First-principles data

Within PBEsol at r2SCAN's lattice, the complex formed by lithium at an interstitial site and a nitrogen atom occupying an oxygen lattice site (Li$_{i}$–N$_{O}$) in ZnO (zinc monoxide) (charge state 0, Cs symmetry) is found to have a mean separation of the defect's nitrogen atom from 4 neighbouring zinc atoms of 1.940 Å and a mean separation of the defect's lithium atom from 2 neighbouring oxygen atoms of 1.914 Å.